DFT results

formula  symmetry  system  method  theoretical largest energy gap near the Fermi level [eV]  theoretical electronic gap between occupied and empty levels [eV]
Al2PAs  P-4m2  neutral oxygen interstitial defect (O_i), supercell size: 32 atoms  HSE06@PBE  2.084  2.084
tetragonal gamma-LiAlO2  -  neutral native oxygen interstitial (O_i), supercell size: 32 atoms  r2SCAN  4.622  4.622
Mg4SnSi3N8  C2  -  PBEsol+D3(BJ)  2.909  2.909
LuScSi2O7  C2  neutral vacant oxygen site (Va_O) (site 1 of 4), supercell size: 33 atoms  PBE0  5.079  5.079